Simulation summary

SrPd4O8 in R-3m, under biaxial strain of +3% in the (0001) plane | DFT-PBEsol | volume 15 Å³ per atom
KTlZn2Bi2 in P-3m1 | DFT-PBEsol | volume 31 Å³ per atom